Crystal, Space group, System, Method, Remark, Substitution energy E_sub [eV]
VMoCr2O6, "R3, rhombohedral", "Sb substitutional on Cr (site 2 of 2), 1 in 8", GGA-PBEsol, doubtful, 4.33
HfSe3, "P2_1/m, monoclinic", "Pb substitutional on Se (site 2 of 3), 1 in 24", rev-vdW-DF2, doubtful: it includes the strain energy of another functional's geometry, 0.05
AgKF6, "R-3m, rhombohedral", "Hg substitutional on Ag, 1 in 4", GGA-PBEsol, doubtful: two programs disagree under PBEsol, 0.58
A15 Mo3Ge, Pm-3n, "In substituting for Mo, 1 in 24", PET-MAD-S 1.6 (machine-learned potential), -, 2.72
SnZrSe4, "Pmn2_1, orthorhombic", "Ta substitutional on Zr, 1 in 4", r2SCAN+D3(BJ), -, 1.64
Pt2CuAl3, P-4m2, "Pb substituting for Al (next to 4 Pt), 1 in 12", GGA-PBEsol, -, 1.90
RuCeSi3, "I4mm, tetragonal", "Pd substitutional on Ru, 1 in 5", GGA-PBEsol, -, 0.03
Cu3Ti, "P6_3/mmc, hexagonal", "Zn substitutional on Cu, 1 in 18", r²SCAN, -, -0.33
Cd2HgSe3, I-4m2, "Cl substituting for Se (next to 4 Cd), 1 in 15", GGA-PBEsol, -, 0.04
Hg2Cd4SeTe5, "P3m1, trigonal", "P substitutional on Te (site 5 of 5), 1 in 15", r2SCAN+D4, -, 1.17
L12 Rh3V, -, "Mo substitutional on vanadium, 1 in 8", N12, doubtful: it includes the strain energy of another functional's geometry, 0.56
Sn3Rh4As, "Pm, monoclinic", "Pt substitutional on Rh (next to 1 As, 2 Rh and 5 Sn), 1 in 16", HSE06, -, -0.16